DFT results

- trigonal Mn1 Re1 Sb2 Yb1 [P3m1], under uniaxial strain of -0.75% in the [0001] direction: GGA-PBE average transverse strain 0.327 %
- trigonal C2 In1 V1 [P3m1], under uniaxial strain of +1% in the [0001] direction: GGA-PBE average transverse strain -0.227 %
- trigonal Al3 As1 P2 [P3m1], under uniaxial strain of +0.5% in the [0001] direction: GGA-PBE average transverse strain -0.097 %
- defect chalcopyrite CdGa2Te4, under uniaxial strain of -1.5% in the [001] direction: GGA-PBE average transverse strain 0.583 %
- tetragonal O6 Sn1 Sr2 Ti1 [I4/m], under uniaxial strain of +1% in the [001] direction: GGA-PBE average transverse strain -0.299 %
- trigonal Ge1 Pb5 Sn2 [P3m1], under uniaxial strain of -0.75% in the [0001] direction: GGA-PBEsol average transverse strain 0.214 %
- rhombohedral Ga1 In3 P4 [R3m], under uniaxial strain of +1% in the [0001] direction: GGA-PBE average transverse strain -0.209 %
- rhombohedral Bi1 Na1 O6 Ti2 [R3], under uniaxial strain of +0.8% in the [0001] direction: r²SCAN average transverse strain -0.112 %
- rhombohedral Mg2 Ni3 P1 [R-3m], under uniaxial strain of +0.5% in the [0001] direction: GGA-PBE average transverse strain -0.129 %
- tetragonal As1 Mn2 Na2 Sb1 [P4mm], under uniaxial strain of -1.2% in the [110] direction: GGA-PBEsol average transverse strain 0.295 %
- tetragonal N2 Nb1 Ti1 [P4/mmm], under uniaxial strain of -0.5% in the [110] direction: GGA-PBE average transverse strain 0.076 %
- trigonal Cr1 Mo1 N2 [P3m1], under uniaxial strain of -2% in the [1-100] direction: GGA-PBE average transverse strain 0.466 %